When monoclinic ordered Rb0.25K0.5Na0.25Br in P2/m, No. 10 (under biaxial strain of +3% in the (001) plane) is calculated with r2SCAN, the energy difference ΔE with respect to the unstrained lattice is 4.235 meV atom⁻¹ and the average of the two in-plane principal stresses (tension taken as positive) is 0.624 GPa. We ran PBEsol on rhombohedral CuF3 in R-3c, No. 167 (under biaxial strain of +2.4% in the (10-10) plane) and found that its energy difference ΔE with respect to the unstrained lattice is 4.383 meV atom⁻¹ and its average of the two in-plane principal stresses (tension taken as positive) is 2.380 GPa. We ran PET-OMAD-S (machine-learned potential) on monoclinic Cd2BaCs2Se4 in C2/m, No. 12 (uniaxial [100] strain of +2.4%) and found that its energy difference ΔE with respect to the unstrained lattice is 2.319 meV atom⁻¹ and its uniaxial stress (tension positive) is 0.886 GPa. When rhombohedral ordered Sn0.5Ge0.5 in R-3m, No. 166 (under biaxial strain of +1% in the (0001) plane) is calculated with PET-OMat-S (machine-learned potential), the energy difference ΔE with respect to the unstrained lattice is 1.665 meV atom⁻¹ and the average of the two in-plane principal stresses (tension taken as positive) is 0.859 GPa. When TeSe2 in C2/m (+1% uniaxial strain along [001]) is calculated with rVV10, the energy difference ΔE with respect to the unstrained lattice is 0.422 meV atom⁻¹ and the uniaxial stress (tension positive) is 0.477 GPa. We ran r2SCAN on trigonal GeSi10C in P3m1, No. 156 (-3% equibiaxial strain in (0001), other strain components zero) and found that its energy difference ΔE with respect to the unstrained lattice is 27.34 meV atom⁻¹ and its average of the two in-plane principal stresses (tension taken as positive) is -8.271 GPa. When monoclinic ZrSe3 in P21/m, No. 11 (uniaxial [010] strain of -1%) is calculated with rVV10, the energy difference ΔE with respect to the unstrained lattice is 0.884 meV atom⁻¹ and the uniaxial stress (tension positive) is -1.121 GPa. When tetragonal SrCs2F4 in I4/mmm, No. 139 (under biaxial strain of +1% in the (001) plane) is calculated with BLYP, the energy difference ΔE with respect to the unstrained lattice is 0.851 meV atom⁻¹ and the average of the two in-plane principal stresses (tension taken as positive) is 0.533 GPa. We ran r2SCAN on cubic HgTe in F-43m, No. 216 (uniaxial ε_[111] = +3%, ε⊥ = 0) and found that its energy difference ΔE with respect to the unstrained lattice is 6.405 meV atom⁻¹ and its uniaxial stress (tension positive) is 1.917 GPa. We ran r2SCAN on rhombohedral CaB2HfO6 in R-3c, No. 167 (under biaxial strain of -3.6% in the (0001) plane) and found that its energy difference ΔE with respect to the unstrained lattice is 24.83 meV atom⁻¹ and its average of the two in-plane principal stresses (tension taken as positive) is -9.931 GPa. We ran Tersoff (force field) on monoclinic ordered Si0.5Ge0.5 in P21, No. 4 (uniaxial [100] strain of -3%) and found that its energy difference ΔE with respect to the unstrained lattice is 4.671 meV atom⁻¹ and its uniaxial stress (tension positive) is -2.437 GPa. When WMo2Se2Te4 in P3m1 (-2% biaxial strain in the (0001) plane) is calculated with rVV10, the energy difference ΔE with respect to the unstrained lattice is 10.16 meV atom⁻¹ and the average of the two in-plane principal stresses (tension taken as positive) is -3.313 GPa.